## tetragonal Ag$_{5}$La$_{4}$Y (P4/mmm)
r2SCAN results
perceptual lightness L*: 75
a* (CIELAB colour): -2
b*: 2
CIELAB chroma: 3

## orthorhombic AsBa$_{3}$N (Pnma)
r2SCAN+rVV10 results
Ba–N nearest-neighbor distance: 2.75 Å
Ba–As nearest-neighbor distance: 3.30 Å

## hodgkinsonite (H$_{2}$MnO$_{6}$SiZn$_{2}$)
r2SCAN+U results
theoretical direct gap E$_{g}$^dir: 1.81 eV

## Cs2LiCmAt6 (Fm-3m)
r2SCAN+rVV10 results
n(Cs 5p) per atom summed over filled states: 6.0
cesium 5p band centre (filled states only, valence band top at zero): -7.98 eV
Cm 6d electron count per atom (filled states): 1.9
mean energy of filled Cm 6d states referenced to the top of the valence band: -2.66 eV
Cm 5f electron count per atom (filled states): 7.2
mean energy of filled Cm 5f states referenced to the top of the valence band: -2.93 eV

## orthorhombic AgSe$_{3}$SnY (Cmcm)
r2SCAN results
electron density-of-states effective mass: 1.1 mₑ
effective density of states at the conduction band edge at 300 K: 2.9e+19 per cm³
energy difference between the first and second conduction bands: 0.52 eV
effective mass (holes): 0.96 mₑ
hole density-of-states effective mass: 1.3 mₑ
hole effective density of states (Nv) at 300 K: 3.9e+19 per cm³

## tetragonal BiMn$_{2}$O$_{8}$Pa (I$\bar{4}$m2)
r2SCAN+U results
Curie–Weiss temperature: -10 K

## Mg8Ag2Au (C2/m)
r2SCAN results
density of electronic states at ε$_{F}$: 0.31 per eV per atom

## tetragonal Au$_{3}$Sb$_{2}$Sn (I4/mmm)
r2SCAN results
ΔH$_{f}$: -0.06 eV per atom

## monoclinic Cr$_{3}$O$_{8}$Rb (C2/m)
r2SCAN+U results
bulk elastic modulus: 32 GPa

## tetragonal Ag$_{4}$Au$_{5}$Cu (P4/mmm)
r2SCAN results
ε$_{2}$ at 0.5 eV excluding the intraband (Drude) term: 25
ε$_{2}$ at 0.75 eV excluding the intraband (Drude) term: 10
ε$_{2}$ at 1 eV excluding the intraband (Drude) term: 9.8
ε$_{2}$ at 1.25 eV excluding the intraband (Drude) term: 6.4
ε$_{2}$ at 1.5 eV excluding the intraband (Drude) term: 2.9
ε$_{2}$ at 2 eV excluding the intraband (Drude) term: 2.3

## orthorhombic CaLa$_{2}$S$_{4}$ (Pnma)
r2SCAN+rVV10 results
electron effective mass along the b axis: 0.40 mₑ
conduction-band effective mass along a: 0.71 mₑ
electron mass parallel to the c-axis: 1.4 mₑ

## rhombohedral CaLa$_{3}$Rh$_{8}$ (R3m)
r2SCAN results
position of the reflectivity dip: 480 nm
reflectivity at the dip: 50 %

## hexagonal Ba$_{3}$Cl$_{2}$N$_{3}$Ta (P6$_{3}$cm)
r2SCAN shifted to the HSE06 gap results
ordinary refractive index at 589 nm: 2.24
refractive index along the c axis at 589 nm: 2.17

## monoclinic As$_{3}$La$_{6}$P$_{2}$S (C2/m)
r2SCAN+rVV10 results
phosphorus electric field gradient (V$_{zz}$): -0.28 ×10²¹ V/m²
quadrupole asymmetry parameter for phosphorus: 0.92
sulfur electric field gradient (V$_{zz}$): 0.59 ×10²¹ V/m²
quadrupole asymmetry parameter for sulfur: 0.65
magnitude of the S quadrupole coupling constant: 0.989 MHz
highest S NQR frequency: 0.529 MHz

## SrPdAgIn (R3m)
r2SCAN results
bulk elastic modulus: 49 GPa

## rhombohedral NiRh$_{4}$Si$_{2}$ (R$\bar{3}$m)
r2SCAN results
ΔH$_{f}$: -0.63 eV per atom

## tetragonal BaInIrZn$_{2}$ (P4/mmm)
r2SCAN results
average interband contribution to Im(ε) in the 800–2500 nm range: 3.9

## RbTl2Sn2Cl7 (Imm2)
r2SCAN+rVV10 results
theoretical min. direct gap (incl. SOC): 2.32 eV

## K3Y3TcO8 (R-3m)
HSE06 results
theoretical electronic band gap: 3.45 eV

## Au7Bi2 (R-3m)
r2SCAN results
5d-projected local density of states at the Fermi level per eV per gold atom: 0.043
6s-projected local density of states at the Fermi level per eV per bismuth atom: 0.007
6p-projected local density of states at the Fermi level per eV per bismuth atom: 0.35

## rhombohedral Au$_{2}$RhSc$_{4}$Zn (R$\bar{3}$m)
r2SCAN results
average Bader charge of Sc: 1.59 e
average Bader charge of Rh: -1.79 e
average Bader charge of Au: -1.88 e
average Bader charge of Zn: -0.81 e

## cubic HfIrMgZn (F$\bar{4}$3m)
r2SCAN results
absorption cross section per unit volume of a small sphere in water from 400 to 700 nm: 13 μm²/μm³
absorption cross section per unit volume of a small sphere in water from 700 to 1350 nm: 6.9 μm²/μm³

## orthorhombic Au$_{3}$Ca$_{2}$Zn (Pmm2)
r2SCAN results
mean Ca Bader volume: 13.9 Å³
mean Au Bader volume: 28.9 Å³
mean Zn Bader volume: 19.6 Å³

## rhombohedral PSi (R3m)
r2SCAN+rVV10 results
average electron effective mass: 0.32 mₑ

## tetragonal F$_{6}$LiPdRb$_{2}$ (I4/mmm)
r2SCAN results
average volume per atom: 14.3 Å^3/atom

## triclinic O$_{5}$SSb (P$\bar{1}$)
r2SCAN results
stiffness coefficient c$_{24}$: -7.3 GPa
stiffness coefficient c$_{25}$: -12.0 GPa
stiffness coefficient c$_{26}$: 27.5 GPa
stiffness coefficient c$_{34}$: 19.0 GPa
stiffness coefficient c$_{35}$: 38.6 GPa
stiffness coefficient c$_{36}$: 29.9 GPa

## orthorhombic Ga$_{3}$NiSr$_{2}$ (Pmm2)
r2SCAN results
unscreened Drude plasma energy: 4.14 eV
smallest eigenvalue of the unscreened plasma frequency tensor: 2.89 eV
lowest bulk plasmon energy: 11.54 eV
Q$_{LSP}$ (−ε′/ε″) at 633 nm: 0.60
solar absorptance of an opaque sample: 41 %
T$_{lum}$ (film thickness 10 nm): 42 %

## MnGaSn (I4/mmm)
r2SCAN results
n(Sn 5s) per atom summed over filled states: 1.4
normalized first moment of the occupied Sn 5s projected density of states about E$_{F}$: -7.34 eV
n(Sn 5p) per atom summed over filled states: 2.6
normalized first moment of the occupied Sn 5p projected density of states about E$_{F}$: -3.36 eV

## monoclinic AgNa$_{4}$O$_{6}$Te (C2/c)
r2SCAN results
n(O 2p) per atom summed over filled states: 5.1
oxygen 2p band centre (filled states only, valence band top at zero): -2.82 eV

## orthorhombic Gd$_{3}$Pt (Pnma)
r2SCAN results
Gd–Pt nearest-neighbor distance: 2.87 Å

## tetragonal CaFeLaO$_{4}$ (I4mm)
HSE06 results
maximum absolute local magnetic moment on Fe (atomic-sphere integration): 3.89 Bohr magnetons
maximum absolute local magnetic moment on O (atomic-sphere integration): 0.12 Bohr magnetons

## monoclinic Au$_{4}$SbSn$_{2}$ (P2$_{1}$/m), Sn-119 Moessbauer spectrometry
r2SCAN results
⟨δ⟩ relative to CaSnO$_{3}$ or SnO$_{2}$: 2.49 mm/s